Computed values

## Ho-doped antipolar orthorhombic Pbca ZrO2 with 6.25% Ho on the cation sites and 1.56% charge-compensating O vacancies on the O sites, cell and ions relaxed to zero stress, single Zr30Ho2O63 SQS cell
HSE06 on r2SCAN+rVV10 geometries results
remark: not checked against measurements; 4f levels left out
offset of the highest occupied level from that of the polar Pca2_1 phase, aligned at the anions: -0.10 eV
conduction band minimum relative to that of the polar Pca21 phase (aligned at the anions): -0.01 eV

## thermal ALD of ZrSi2 on Si-terminated ZrSi2(021) (axes c < a < b) from Zr(N(CH3)2)4, then SiCl4, then H2, doses: 10 Pa for 2 s then 100 Pa for 10 s then 100 Pa for 10 s, with 5 s purges
a mean-field microkinetic model on optB88-vdW//rev-vdW-DF2 (worse than guessing on published processes) results
remark: this model missed its lab check; growth from the precursor alone may be false; the model has no sink for the precursor's carbon, so any that stays limits growth; unlimited, CVD-like growth from an endless supply of gas, off the film's composition, with solid ZrC favoured; the precursor alone deposits more if its residues can form a compound
net growth per cycle (GPC) of Si at 300 °C: 0.00 atoms/nm²
net growth per cycle (GPC) of Zr at 300 °C: 2.1 atoms/nm²

## N(ads) on bare Ni(100), atomic adsorption, adsorbate surface density 1.04 × 10¹⁸ m⁻²
r2SCAN+rVV10 results
net Bader charge of the adsorbate: -1.05 e
work function change upon adsorption: 0.06 eV
adsorbate magnetic moment, Hirshfeld spin analysis, magnitude: 0.09 μB

## solid Fe2(CO)6(Se2), molecular crystal, space group P-1, 2 formula units per primitive cell
rev-vdW-DF2 results
remark: this method missed its lab check on differences between like compounds; probably too high, as the crystal has no thermal expansion or disorder
entropy of sublimation at 298 K and 1 bar: 217 J/(mol K)

## Mo interstitial in a-TiSi2O6, q = +3, midgap Fermi level, mean over the most stable site in each supercell
DFT (r2SCAN) results
remark: not checked against measurements; a learned potential made the glass
dissolution energy relative to bulk Mo: 1.00 eV
E_sol (ref. free Mo atom): -4.61 eV

## antipolar orthorhombic (Pbca) Hf0.5Zr0.5O2 with Si on 6.25% of the cation sites and Ce on 6.25% of the cation sites, stress-free, one quasi-random Hf14Zr14Si2Ce2O64 cell
r2SCAN+rVV10 results
remark: not checked against measurements
relative energy with respect to the ferroelectric Pca2_1 phase: 16.3 meV per formula unit

## SiH3–Cl bond-breaking step SiH3Cl* → SiH3* + Cl* on Si-terminated CoSi2(111) with 0.7 iPr-dad nm⁻² preadsorbed, 1.49 nm² cell, iPr-dad: 1,4-diisopropyl-1,4-diazabutadiene
harmonic transition-state theory on RPBE//rev-vdW-DF2 results
remark: the reactant is unbound in this method, so this means little
log10 k_fwd (s⁻¹) at 200 °C: 0.6
log10 k_fwd (s⁻¹) at 300 °C: 2.5
log10 k_fwd (s⁻¹) at 400 °C: 3.8

## zinc blende CdTe, substitutional Pb impurity at the Cd site, net magnetization 1 μB (q = +1), 0 μB (q = 0)
DFT (r2SCAN) results
remark: from an extrapolated curve; such barriers missed their lab check, and real ones can be far lower
classical h⁺ capture barrier (CCD curve crossing, q_initial = 0): 0.01 eV

## 3C-SiC, substitutional Ag impurity at the Si site, net magnetization 2 μB (q = -1), 1 μB (q = -2)
DFT (r2SCAN) results
remark: the spin is unsure; one charge would lose its carrier to a band; from an extrapolated curve; such barriers missed their lab check, and real ones can be far lower
electron capture barrier from Marcus theory (initial charge state -1): 0.07 eV

## amorphous SiO2 surface model (OH coverage = 4.1 nm⁻²), band of the O-C stretch of CH3 bonded to O (mixed with the bend of OH bonded to Si; the highest in wavenumber of 3 such; one mode per cell) at the reacting site before the step O-H* + O-Hf(OMe)3* → (O)2Hf(OMe)2* + MeOH (earlier: Hf(OMe)4 monomer binds at O-H and loses OMe as MeOH), lateral cell size 1.5 nm²
rev-vdW-DF2 results
remark: one small patch, and a learned potential made the glass
mean internuclear distance r of the bonds taking part in the stretch: 1.406 Å

## aqueous complexation reaction [Pb(C3H4N2)(H2O)3]2+ + C3H4N2 = [Pb(C3H4N2)2(H2O)2]2+ + H2O, ligand, in any protonation state: imidazole
ωB97M-V/SMD//B3LYP-D4 with 12 explicit outer waters results
remark: this method missed its lab check; the method's mean absolute error on like measurements is 2.5 log units
log K for binding at 25 °C: 0.5
standard Gibbs free energy of reaction at 25 °C: -2.6 kJ/mol

## hydroxylated (-111) surface of monoclinic HfO2 (2.3 terminal OH/nm², 2.3 bridging OH/nm², 2.3 H2O/nm²), surface Hf atom (bonded to 6 O, and to F of the adsorbate; 2.0 Å below the adsorbate-free surface's top heavy atom; one of 2 alike) beside intact adsorbed MoF6, adsorbed at a surface density of 0.76 × 10¹⁴ per cm²
HSE06 ΔSCF on r2SCAN+rVV10 geometries results
remark: its lab check passed, but had no case like this; its calibration, in a metal, may not carry over; a bond of the surface opens; less sure for a transition metal in a compound
Hf 4f7/2 core-level binding energy (CLBE, from the surface's pre-adsorption vacuum level, aligned to one measured peak): 21.13 eV

## interstitial H in amorphous In-Mg oxide (In:Mg = 5:1), 145-atom sample no. 6, Fermi level at the conduction band minimum, against ½H2
hybrid DFT (HSE06) results
remark: a learned potential made the glass; the activation energy is too high, to judge by measurements on In-Ga-Zn oxides
formation plus migration energy for long-range diffusion, from the lowest-energy site, charge state +1: -0.14 eV

## fcc-Cu(111)/O/fcc-Cu(111) with an interfacial O areal density of 15.1 nm⁻², from bottom to top, no twist between close-packed directions, aligned leads
DFT (r2SCAN) results
remark: this method missed its lab check; an idealized interface; the parted faces rebuild
minimum work of separation: 0.81 J/m2

## hydroxylated anatase TiO2(001) surface (4.7 terminal OH/nm²), C atom (in C5H9N2, which has no bond to the surface; bonded to 3 H and N; one of 2 alike) of reacted 1,3-dimethylimidazol-2-ylidene (turned into C5H9N2 (with H from the slab, with no bond to the surface)), adsorbed at a surface density of 0.78 × 10¹⁴ per cm²
PBEsol ΔSCF on r2SCAN+rVV10 geometries results
remark: the real surface's full reconstruction is left out; other products may be lower
C 1s core-level binding energy (CLBE, from the surface's pre-adsorption vacuum level, aligned to one measured peak): 292.36 eV

## bare hexagonal La2O3(0001), ordered monolayer of the carboxylic acid C13H26O2 (R-COOH → RCOO* + H*, R = dodecyl, H* on a surface anion)
optB88-vdW on rev-vdW-DF2 geometries results
remark: this kind of calculation missed its lab check; at one density or more, includes a rearrangement of the surface
packing density with the lowest energy per molecule among 2.99, 3.74 and 4.99: 3.74 molecules/nm²

## bare Al(111), ordered monolayer of the phosphonic acid C12H27O3P (R-PO(OH)2 → RPO3* + H2, R = dodecyl)
BEEF-vdW on rev-vdW-DF2 geometries results
remark: not checked against measurements; a thicker slab binds a little more weakly; a small difference, which magnifies errors; at one density or more, the molecules pull a cation off the surface, and may etch it
differential reaction energy per molecule from 4.15 to 4.84 molecules/nm² (negative = favorable): -8.0 eV

## one H atom on free-standing graphene with a divacancy rebuilt as three pentagons and three heptagons
RPBE-D3(0) on r2SCAN+rVV10 geometries results
remark: barely checked against measurements
BE at the most stable site (vs. gas-phase atom, positive if bound): 2.49 eV
adsorption energy referenced to ½ H2, at the deepest site: -0.21 eV
energy of the deepest site relative to adsorption on the pristine sheet: -1.66 eV

## wurtzite AlN in P6_3mc, #186, pair made of a substitutional Sc impurity at the Al site and a substitutional Si impurity at the Al site, charge 0, spin 1/2, about C1 symmetry, nucleus: Si with 4 N at 1.71 to 1.79 Å, part of the defect, 3.18 Å from the atom with the most spin
DD-PBE0 on HSE06 geometries results
remark: the isotropic part lacks core polarization
isotropic hyperfine interaction with the ²⁹Si nucleus: -36.0 MHz
silicon-29 dipolar hyperfine coupling constant (A∥ − A_iso)/2: -1.77 MHz

## freestanding (111)-oriented ZrO2 thin film 6 cation layers thick, cut from the ferroelectric orthorhombic Pca2_1 phase, Ps ∥ c, 1×2, 2 OH⁻ added on the face the polarization points toward and 2 H⁺ on the opposite face, 1 Si for Zr per 92 Å² cell, dopants in the middle of the film
r2SCAN+rVV10 results
remark: not checked against measurements; sensitive to the arrangement of H; the k-mesh can miss a band edge
ionization energy at the positive polar face: 6.17 eV
E_vac − E_VBM at the negative polar surface: 6.31 eV
depth of the conduction band minimum below the vacuum level of the positive polar face: 2.06 eV
E_vac − E_CBM at the negative polar face: 2.20 eV
computed electronic band gap (counting any surface states): 4.11 eV

## transition state of the gas-phase protolysis SiH(CH3)2(N(CH3)2) + H2 → SiH2(CH3)(N(CH3)2) + CH4, reaction path with spin multiplicity 1
ωB97X-D3(BJ) results
interatomic distance R(H-C) of the incipient bond: 1.38 Å
BO_Mayer(H–C) of the forming bond: 0.36

## clean Co(0001) surface, N atom (in C5H16NSi2; bonded to H and 2 Si, and to Co of the surface) of reacted SiMe3(NHSiMe3) (split into C5H16NSi2 (on Co) and CH3 (on Co)), adsorbed at a surface density of 0.68 × 10¹⁴ per cm²
r2SCAN+rVV10 results
remark: other products may be lower
r(N-H): 1.02 Å
shortest N-Si bond distance: 1.78 Å
length of the longest nitrogen–silicon bond: 1.81 Å
interatomic distance of the N-Co bond (adsorbate to substrate): 2.13 Å
height z (z = 0 at the top heavy atom of the adsorbate-free surface): 2.4 Å

## IrSi in Pnma, #62, Ir vacancy diffusion, self-diffusion, cell setting with b < a < c, chemical potentials bounded by the elemental phases or spontaneous vacancy formation, competing compounds not considered
optB86b-vdW on r2SCAN geometries results
remark: the same calculation in r2SCAN missed its lab check; an upper bound; diffusion in real samples may be far faster
E_a for diffusion, equilibrium c_v, Ir-rich: 4.30 eV
E_a for diffusion, equilibrium c_v, Si-rich: 3.01 eV

## amorphous In-Zn oxide (In:Zn = 1:3), O atom (neighbours Zn at 1.97 Å (which has 5 O), Zn at 2.01 Å (4 O), Zn at 2.07 Å (4 O), In at 2.17 Å (6 O)), defect-free, quenched sample 7, 1 eV broadening, energy scale calibrated to ZnO's measured peak
r2SCAN with a full core hole results
remark: not checked against measurements; a learned potential made the glass
maximum cross-section σ_max of the 1st of 3 O K-edge absorption peaks: 0.81 Mb
peak absorption cross section at the oxygen K edge (2nd peak out of 3): 0.94 Mb
O K-edge XANES intensity at the top of peak 3 of 3 (as a cross section): 0.67 Mb